Computed values

Calculations on TiGeO4 in Pmn21 (on the lattice of SnGeO4) with RPBE yield a reciprocal of the direction-averaged inverse hole effective mass of 1.736 mₑ.

Calculations on ordered Sr$_{0.5}$Ca$_{0.5}$S in R-3m with PBE yield a reciprocal of the direction-averaged inverse hole effective mass of 0.527 mₑ, a Hill-averaged shear modulus G$_{H}$ of 35.26 GPa, a VRH Young's modulus of 86.37 GPa, a C$_{11}$ of 96.26 GPa and a C$_{12}$ of 27.47 GPa.

Calculations on Mg2Cd3Hg3Se8 in P222 with vdW-DF-cx yield a reciprocal of the direction-averaged inverse hole effective mass of 0.159 mₑ.

With revTPSS, we obtain for Pb2ScNbO6 in P4/mmm (remark: doubtful) a reciprocal of the direction-averaged inverse hole effective mass of 0.444 mₑ.

With PBE, we obtain for ordered Sc$_{0.8}$In$_{0.2}$N in R-3m a reciprocal of the direction-averaged inverse hole effective mass of 0.397 mₑ.

Calculations on ordered AlAs$_{0.5}$Sb$_{0.5}$ in R3m with PBEsol yield a reciprocal of the direction-averaged inverse hole effective mass of 0.216 mₑ, a Hill-averaged shear modulus G$_{H}$ of 32.69 GPa, a VRH Young's modulus of 83.18 GPa, a C$_{11}$ of 109.4 GPa and a C$_{12}$ of 37.99 GPa.

With PBEsol, we obtain for α-BiNbO$_{4}$ a reciprocal of the direction-averaged inverse hole effective mass of 2.246 mₑ.

With r2SCAN, we obtain for ordered InP$_{0.2}$As$_{0.8}$ in R3m (remark: doubtful: the gap is so narrow that the bands may be inverted) a reciprocal of the direction-averaged inverse hole effective mass of 0.056 mₑ.